Calculated properties

According to r²SCAN on r²SCAN+rVV10 geometries, a free-standing (010) film of 4 cation layers cut from non-polar orthorhombic (Pbcn) HfO2 (indexed on a 4.9 × 5.7 × 5.2 Å cell, bare) (remark: not checked against measurements) has a surface energy (mean of both faces) of 1.53 J/m², an energy relative to the bulk monoclinic (P21/c) phase of 701.6 meV per cation, an energy of the crystal that it was cut from relative to the bulk monoclinic (P21/c) phase of 92.7 meV per cation and a magnitude of the difference between its faces' vacuum levels of 0.00 eV. At the r²SCAN+rVV10 level, an unsupported 8-cation-layer Hf0.5Zr0.5O2 (112) slab cleaved from the tetragonal P42/nmc phase (indices based on a 3.6 × 3.6 × 5.2 Å unit cell, alternating Hf/Zr layers, 2 substitution(s) of 2 F for one O per 37 Å² on each side) (remark: not checked against measurements) shows a surface energy (mean of both faces, relative to the crystal and free HF and H2O at 0 K) of -0.47 J/m², an energy relative to the bulk monoclinic (P21/c) phase and free HF and H2O at 0 K of -40.3 meV per cation, an energy of the crystal that it was cut from relative to the bulk monoclinic (P21/c) phase of 94.9 meV per cation and a magnitude of the difference between its faces' vacuum levels of 0.01 eV. At the PBEsol on r²SCAN+rVV10 geometries level, a freestanding (010)-oriented ZrO2 thin film 6 cation layers thick, cut from the ferroelectric orthorhombic Pca2_1 phase (polar axis ∥ c, biaxial strain ε = -3%, uncapped) (remark: not checked against measurements) shows a surface energy (mean of both faces, relative to the equally strained crystal) of 1.80 J/m², an energy relative to the bulk monoclinic (P21/c) phase without strain of 586.6 meV per cation, an energy of the equally strained crystal that it was cut from relative to the bulk monoclinic (P21/c) phase without strain of 113.4 meV per cation and a magnitude of the difference between its faces' vacuum levels of 0.03 eV. At the r²SCAN on r²SCAN+rVV10 geometries level, an unsupported (11-20) slab of corundum-type α-Al2O3 (space group R-3c) containing 6 cation layers (indexed in a 4.8 × 4.8 × 13.0 Å basis, double-sided HF adsorption, 4 per side per 36 Å² cell) (remark: not checked against measurements) shows a surface energy (mean of both faces, relative to the crystal and free HF at 0 K) of -1.35 J/m², an energy relative to the bulk α (corundum, R-3c) phase and free HF at 0 K of -250.3 meV per cation and an energy change from the bare film (per HF taken up, negative if favorable) of -2.021 eV.